DFT results

We ran r2SCAN on r2SCAN+rVV10 geometries on the reaction Si-N + H2 → Si-H + H-N of one molecule with one Si-N bond in amorphous-phase Si3N4 (at one 1.74 Å bond picked as typical, with the attacked Si bonded to 4 N, and the leaving N to 3 Si at angles of 93° and 145° to the bond) (remark: not checked against measurements; a learned potential made the glass) and found that its relative energy ΔE of the reactant complex (free gas + empty glass = 0) is 1.38 eV.